Simulation summary

Crystal	Space group	Method	Result
Sr3ScIn4	P4/mmm	r2SCAN meta-GGA	Sc 3d orbital occupancy per atom 1.7; Sc 3d-band center vs. E_F (occupied states) -1.54 eV; In 5s orbital occupancy per atom 1.5; In 5s-band center vs. E_F (occupied states) -5.30 eV; In 5p orbital occupancy per atom 2.6; In 5p-band center vs. E_F (occupied states) -1.54 eV
K₂BaMnBr₆	P2₁/c	r2SCAN+U+rVV10	K 3p orbital occupancy per atom 6.0; occupied K 3p band center relative to the valence band maximum -12.18 eV; Ba 5p orbital occupancy per atom 6.0; occupied Ba 5p band center relative to the valence band maximum -11.46 eV; Mn 3d orbital occupancy per atom 5.2; occupied Mn 3d band center relative to the valence band maximum -2.96 eV
LaTiNbIr₂	I-4m2	r2SCAN meta-GGA	Nb 4d orbital occupancy per atom 4.2; Nb 4d-band center vs. E_F (occupied states) -2.71 eV; Ir 5d orbital occupancy per atom 7.9; Ir 5d-band center vs. E_F (occupied states) -3.44 eV
Ti₂CrIr	P4/mmm	r2SCAN meta-GGA	Ti 3d orbital occupancy per atom 2.9; Ti 3d-band center vs. E_F (occupied states) -2.23 eV; Cr 3d orbital occupancy per atom 5.2; Cr 3d-band center vs. E_F (occupied states) -1.61 eV; Ir 5d orbital occupancy per atom 7.9; Ir 5d-band center vs. E_F (occupied states) -3.86 eV
Sr6Pt(CN2)2N3	P21212	r2SCAN meta-GGA	Pt 5d orbital occupancy per atom 8.7; occupied Pt 5d band center relative to the valence band maximum -3.23 eV; C 2p orbital occupancy per atom 2.0; occupied C 2p band center relative to the valence band maximum -7.30 eV; N 2p orbital occupancy per atom 4.3; occupied N 2p band center relative to the valence band maximum -3.76 eV
SbP₅O₁₄	Pnma	r2SCAN meta-GGA	Sb 5s orbital occupancy per atom 1.8; occupied Sb 5s band center relative to the valence band maximum -4.80 eV; Sb 5p orbital occupancy per atom 1.1; occupied Sb 5p band center relative to the valence band maximum -5.28 eV; P 3p orbital occupancy per atom 1.1; occupied P 3p band center relative to the valence band maximum -6.13 eV
Cu₂CoB₂O₆	P2₁/c	r2SCAN+U	O 2p orbital occupancy per atom 5.1; occupied O 2p band center relative to the valence band maximum -4.16 eV
ScIrZn	P-62m	r2SCAN meta-GGA	Sc 3d orbital occupancy per atom 2.0; Sc 3d-band center vs. E_F (occupied states) -2.59 eV; Ir 5d orbital occupancy per atom 8.3; Ir 5d-band center vs. E_F (occupied states) -2.78 eV; Zn 3d orbital occupancy per atom 9.9; Zn 3d-band center vs. E_F (occupied states) -7.43 eV
AsTeO₅	C2/c	r2SCAN meta-GGA	As 4s orbital occupancy per atom 0.6; As 4s-band center vs. E_F (occupied states) -10.77 eV; As 4p orbital occupancy per atom 1.1; As 4p-band center vs. E_F (occupied states) -6.79 eV; Te 5s orbital occupancy per atom 1.2; Te 5s-band center vs. E_F (occupied states) -9.69 eV
In5Sn4Bi	P4/mmm	r2SCAN meta-GGA	Sn 5p orbital occupancy per atom 2.3; Sn 5p-band center vs. E_F (occupied states) -3.05 eV; Bi 6s orbital occupancy per atom 1.8; Bi 6s-band center vs. E_F (occupied states) -10.76 eV; Bi 6p orbital occupancy per atom 3.0; Bi 6p-band center vs. E_F (occupied states) -2.81 eV
In₄Ti₃Br₁₂	Cm	r2SCAN+U+rVV10	In 5s orbital occupancy per atom 1.9; occupied In 5s band center relative to the valence band maximum -3.01 eV; In 5p orbital occupancy per atom 0.8; Ti 3d orbital occupancy per atom 2.6; occupied Ti 3d band center relative to the valence band maximum -2.14 eV; Br 4p orbital occupancy per atom 5.4
Sc₆As₃Se₂S	C2/m	r2SCAN meta-GGA	Sc 3d orbital occupancy per atom 1.9; Sc 3d-band center vs. E_F (occupied states) -3.34 eV; As 4s orbital occupancy per atom 1.6; As 4s-band center vs. E_F (occupied states) -11.67 eV; As 4p orbital occupancy per atom 4.1; As 4p-band center vs. E_F (occupied states) -3.50 eV
Tl₃POS₃	P6₃	r2SCAN+rVV10	O 2p orbital occupancy per atom 4.9; occupied O 2p band center relative to the valence band maximum -3.70 eV; S 3p orbital occupancy per atom 4.5; occupied S 3p band center relative to the valence band maximum -2.08 eV
K2CrCl3F	Immm	r2SCAN+U	K 3p orbital occupancy per atom 6.0; occupied K 3p band center relative to the valence band maximum -14.13 eV; Cr 3d orbital occupancy per atom 4.4; occupied Cr 3d band center relative to the valence band maximum -2.32 eV; Cl 3p orbital occupancy per atom 5.7; occupied Cl 3p band center relative to the valence band maximum -3.94 eV
LaFe9Al2	P4/mbm	r2SCAN meta-GGA	La 5d orbital occupancy per atom 2.6; La 5d-band center vs. E_F (occupied states) -2.38 eV; La 4f orbital occupancy per atom 0.2; La 4f-band center vs. E_F (occupied states) -1.64 eV; Fe 3d orbital occupancy per atom 6.7; Fe 3d-band center vs. E_F (occupied states) -2.63 eV
Y₂PtCu	Pmn2₁	r2SCAN meta-GGA	Y 4d orbital occupancy per atom 2.1; Y 4d-band center vs. E_F (occupied states) -2.29 eV; Pt 5d orbital occupancy per atom 9.0; Pt 5d-band center vs. E_F (occupied states) -3.65 eV; Cu 3d orbital occupancy per atom 9.7; Cu 3d-band center vs. E_F (occupied states) -3.23 eV
MnFeSi	Pnma	r2SCAN meta-GGA	Mn 3d orbital occupancy per atom 5.8; Mn 3d-band center vs. E_F (occupied states) -2.73 eV; Fe 3d orbital occupancy per atom 6.9; Fe 3d-band center vs. E_F (occupied states) -2.68 eV; Si 3p orbital occupancy per atom 3.2; Si 3p-band center vs. E_F (occupied states) -4.43 eV
Sm2Cu2In	P4/mbm	r2SCAN meta-GGA	In 5p orbital occupancy per atom 2.4; In 5p-band center vs. E_F (occupied states) -1.91 eV
Y2Pd3Zn	P63/mmc	r2SCAN meta-GGA	Y 4d orbital occupancy per atom 2.1; Y 4d-band center vs. E_F (occupied states) -2.50 eV; Pd 4d orbital occupancy per atom 9.3; Pd 4d-band center vs. E_F (occupied states) -3.45 eV; Zn 3d orbital occupancy per atom 10; Zn 3d-band center vs. E_F (occupied states) -7.42 eV
LaZn₂GaGe	P4/nmm	r2SCAN meta-GGA	La 5d orbital occupancy per atom 2.4; La 5d-band center vs. E_F (occupied states) -2.92 eV; La 4f orbital occupancy per atom 0.2; La 4f-band center vs. E_F (occupied states) -1.81 eV; Zn 3d orbital occupancy per atom 9.9; Zn 3d-band center vs. E_F (occupied states) -8.03 eV
Zr₄SnSbN₂	P-6m2	r2SCAN meta-GGA	Sb 5s orbital occupancy per atom 1.5; Sb 5s-band center vs. E_F (occupied states) -10.08 eV; Sb 5p orbital occupancy per atom 3.5; Sb 5p-band center vs. E_F (occupied states) -3.49 eV; N 2p orbital occupancy per atom 4.0; N 2p-band center vs. E_F (occupied states) -5.37 eV
MgRh₂P₂	I4/mmm	r2SCAN meta-GGA	Rh 4d orbital occupancy per atom 8.4; Rh 4d-band center vs. E_F (occupied states) -3.66 eV; P 3p orbital occupancy per atom 3.6; P 3p-band center vs. E_F (occupied states) -5.80 eV
K₃Mn₂Br₂Cl₅	I4/mmm	r2SCAN+U+rVV10	Cl 3p orbital occupancy per atom 5.7; occupied Cl 3p band center relative to the valence band maximum -2.25 eV
Sc₄MgCuGa₂	R-3m	r2SCAN meta-GGA	Sc 3d orbital occupancy per atom 1.9; Sc 3d-band center vs. E_F (occupied states) -1.74 eV; Cu 3d orbital occupancy per atom 9.7; Cu 3d-band center vs. E_F (occupied states) -3.37 eV; Ga 4s orbital occupancy per atom 1.3; Ga 4s-band center vs. E_F (occupied states) -6.69 eV
NiTeO₂	P1	r2SCAN+U	Ni 3d orbital occupancy per atom 8.3; occupied Ni 3d band center relative to the valence band maximum -3.67 eV; Te 5s orbital occupancy per atom 1.6; occupied Te 5s band center relative to the valence band maximum -9.97 eV; Te 5p orbital occupancy per atom 2.9; occupied Te 5p band center relative to the valence band maximum -3.02 eV
Y₃Pd₂Cu	P2₁/m	r2SCAN meta-GGA	Y 4d orbital occupancy per atom 2.0; Y 4d-band center vs. E_F (occupied states) -2.09 eV; Pd 4d orbital occupancy per atom 9.3; Pd 4d-band center vs. E_F (occupied states) -3.50 eV; Cu 3d orbital occupancy per atom 9.7; Cu 3d-band center vs. E_F (occupied states) -3.21 eV
YPt2Al2	P4/nmm	r2SCAN meta-GGA	Y 4d orbital occupancy per atom 1.9; Y 4d-band center vs. E_F (occupied states) -2.65 eV; Pt 5d orbital occupancy per atom 9.0; Pt 5d-band center vs. E_F (occupied states) -4.07 eV; Al 3p orbital occupancy per atom 2.2; Al 3p-band center vs. E_F (occupied states) -3.54 eV
KNaTl₂Br₈	I-4	r2SCAN+rVV10	K 3p orbital occupancy per atom 6.0; occupied K 3p band center relative to the valence band maximum -11.70 eV; Tl 6s orbital occupancy per atom 1.1; occupied Tl 6s band center relative to the valence band maximum -5.70 eV; Tl 6p orbital occupancy per atom 1.4; Br 4p orbital occupancy per atom 5.4
C₈H₂₄N₆NiO₄	P-1	r2SCAN+rVV10	C 2p orbital occupancy per atom 2.9; occupied C 2p band center relative to the valence band maximum -6.30 eV; O 2p orbital occupancy per atom 4.4; occupied O 2p band center relative to the valence band maximum -4.65 eV
FeCoGe₄	Cmmm	r2SCAN meta-GGA	Fe 3d orbital occupancy per atom 7.1; Fe 3d-band center vs. E_F (occupied states) -1.93 eV; Co 3d orbital occupancy per atom 8.0; Co 3d-band center vs. E_F (occupied states) -2.37 eV; Ge 4s orbital occupancy per atom 1.6; Ge 4s-band center vs. E_F (occupied states) -8.43 eV
La12Ni5Bi	Immm	r2SCAN meta-GGA	La 5d orbital occupancy per atom 2.3; La 5d-band center vs. E_F (occupied states) -1.54 eV; La 4f orbital occupancy per atom 0.2; La 4f-band center vs. E_F (occupied states) -1.42 eV; Ni 3d orbital occupancy per atom 8.8; Ni 3d-band center vs. E_F (occupied states) -2.16 eV
CsMgGaF₆	Imma	r2SCAN meta-GGA	F 2p orbital occupancy per atom 5.7; occupied F 2p band center relative to the valence band maximum -1.63 eV